Formula  Space group  Functional  VBM offset between the two spin channels [eV]  CBM offset between the two spin channels [eV]
CeEuAgTe₃  Cmcm  r2SCAN+rVV10  0.79  0.22
C₁₂H₂₄Cl₂CuMn₂N₄O₈  P-1  r2SCAN+rVV10  0.00  1.79
Sr₆MnIn(BO₃)₆  P-1  r2SCAN+U  0.85  1.99
C₄H₁₄N₂O₁₀S₂V  P-1  r2SCAN+U+rVV10  1.33  0.72
Eu₂W₃O₁₂  C2/c  r²SCAN  0.17  3.56
RbCaPuBr6  P-31c  r2SCAN+U  1.17  1.71
Li₂AgNpCl₈  P-1  r2SCAN+U  0.38  2.01
Fr₂LiGdBr₆  Fm-3m  r2SCAN+rVV10  0.00  0.93
NdCoB5O10  P21/c  r2SCAN+U  0.21  1.92
CeYO₂S  P3m1  r²SCAN  2.67  0.31
C₂H₁₂CuN₈O₈  C2/c  r2SCAN+rVV10  0.63  0.05
Tutton's salt Rb₂Ni(SO₄)₂·6H₂O  -  r2SCAN+U  0.24  0.56
Ac₂MgNpS₆  P2₁/c  r2SCAN+rVV10  0.69  0.58
BaSr2Np3N8  R3m  r²SCAN  0.05  0.18
NaUVO₅  C2/c  r2SCAN+U  2.50  0.56
Cs₃NaU₃S₈  R-3m  r2SCAN+rVV10  1.48  0.87